DFT results

Bi2Te2Se, sheet, -1% biaxial strain in its plane by r2SCAN+D3(BJ) → electron affinity 4.29 eV
Ge2MoCrTe6, 2D sheet by DFT (PBE) → electron affinity 4.80 eV
WSSe, 2D sheet, strained +1.6% along both in-plane axes by DFT (PBE) (remark: doubtful) → electron affinity 4.36 eV
GeBi2Te4, 2D sheet, strained +1.5% along both in-plane axes by MS2 (remark: doubtful) → electron affinity 4.58 eV
WMoTe4, sheet, +1.6% biaxial strain in its plane by HSE06 hybrid DFT → electron affinity 3.79 eV
Sc2SeTe2, 2D sheet by HSE06 hybrid DFT → electron affinity 4.35 eV
W2Mo2S5Se3, sheet by HSE06@PBE (remark: doubtful) → electron affinity 3.34 eV
WSeTe, 2D sheet, strained +1.2% along both in-plane axes by HSE06@PBE → electron affinity 3.34 eV
ordered WSe1.5Te0.5, 2D sheet, uniaxial strain of -3% in the sheet plane, transverse to the shortest primitive vector by DFT (PBEsol) (remark: doubtful) → electron affinity 3.74 eV
Ga2SbAsSe3Te3, 2D sheet by DFT (PBEsol) (remark: doubtful) → electron affinity 5.18 eV
AuBr, sheet, +6% uniaxial strain in its plane, at right angles to a shortest lattice vector by DFT-LDA → electron affinity 3.43 eV
HfS2, 2D sheet by optB88-vdW → electron affinity 5.33 eV
Hf2PtS5Se, sheet by DFT (PBE) (remark: doubtful) → electron affinity 4.83 eV
ZrSSe, 2D sheet by BLYP+SOC (remark: doubtful) → electron affinity 4.91 eV
BiAsSe2Te, 2D sheet, strained +2% along both in-plane axes by DFT (PBE) (remark: doubtful) → electron affinity 5.22 eV
Ge2SSe, sheet by HSE06@PBE → electron affinity 3.08 eV
Ga2SeS, sheet, +2% biaxial strain in its plane by PBE+D3(BJ) (remark: doubtful) → electron affinity 4.21 eV
ordered CdS0.5Se0.5, 2D sheet, keeping the Sn2SSe lattice by WC → electron affinity 4.99 eV
SnS2, sheet by WC → electron affinity 5.24 eV
GaSe, sheet by DFT (PBE) → electron affinity 4.01 eV
PbO, 2D sheet, strained +1% along both in-plane axes by HSE06@PBE → electron affinity 1.85 eV
CrPS4, sheet by DFT (PBE) → electron affinity 4.97 eV
In5GaSe6, sheet, +1.2% biaxial strain in its plane by TPSS (remark: doubtful) → electron affinity 4.56 eV
PtTe2, 2D sheet by DFT (PBE) → electron affinity 4.05 eV